* Hf3TiN2 (space group Amm2): r²SCAN reflectivity at 450 nm 46 %, reflectivity at 550 nm 44 %, reflectivity at 633 nm 43 %, reflectivity at 650 nm 43 %
* FePt$_2$Zr (space group I4/mmm): r²SCAN total DOS at the Fermi energy calculated with SOC 0.47 per eV per atom, atomisation energy per atom including spin-orbit effects 5.90 eV atom⁻¹
* (CH3NH3)2NaRuBr6 (space group C2/m): r²SCAN+rVV10 conduction-band effective mass along b 2.2 m₀, electron effective mass along a 12 m₀, m$_e$*[001] 25 m₀
* AsNdOZn (space group P4/nmm): r²SCAN energy spacing of the two uppermost valence bands 0.00 eV
* NaCrGe2O6 (space group C2/c): r²SCAN+U shifted to the HSE06 gap refractive index (589 nm, 8° from c) 1.82, n$_b$(589 nm) 1.84, index of refraction at 589 nm approximately perpendicular to the bc-plane 1.86
* Br$_7$SY$_3$ (space group P3m1): r²SCAN+rVV10 shifted to the HSE06 gap optical absorption edge at 1 μm⁻¹ (direct transitions only) 4.56 eV, calculated blueshift of the absorption onset from the bandgap 0.26 eV, optical absorption edge at 10 μm⁻¹ (direct transitions only) 4.83 eV, linear absorption coefficient (direct transitions, 589 nm) 0.00 per μm, photovoltaic efficiency limit of a 0.5 μm film from direct optical transitions 0.0 %
* Cu$_4$La$_3$O$_{10}$Sr (space group Pm): r²SCAN O 2p orbital occupancy per atom 5.0, DOS-weighted average of E − E$_F$ over occupied O 2p states -3.37 eV
* Cl$_6$RbVZn (space group C2): r²SCAN+U+rVV10 conduction-band effective mass along b 15 m₀, CB effective mass m$_e$* at 15° from the a* direction 27 m₀
* As$_6$Ca$_5$Ga$_2$ (space group Pbam): r²SCAN shifted to the HSE06 gap calculated blueshift of the absorption onset from the bandgap 0.62 eV, optical absorption edge at 10 μm⁻¹ (direct transitions only) 2.20 eV, linear absorption coefficient (direct transitions, 589 nm) 9.2 per μm, photovoltaic efficiency limit of a 0.5 μm film from direct optical transitions 14.5 %
* ordered ScMg$_{0.25}$Zn$_{0.75}$ (space group R$\bar{3}$m): r²SCAN partial DOS of Sc 3d states at E$_F$ per eV and Sc atom 1.18, partial DOS of Zn 3d states at E$_F$ per eV and Zn atom 0.019
* Sr2ScIr4Sn3 (space group P-4m2): r²SCAN electronic DOS at the Fermi energy 0.42 per eV per atom
* K$_3$O$_9$Os$_2$Sc (space group P$\bar{3}$m1): r²SCAN calculated E$_{gap}$ 0.0 eV